First-principles data

formula & space group & case & method & result \\
\hline
Ga3NPSb & Imm2 & (100) surface, 7.3 Å film & DFT (LDA) & density of states within about 0.2 eV of the Fermi level 0.132 states/eV per atom \\
NiRu3Zr2Ge3 & Amm2 & - & DFT-PBEsol & transverse speed of sound in a polycrystal 2.634 km/s; elastic Debye temperature 355.3 K \\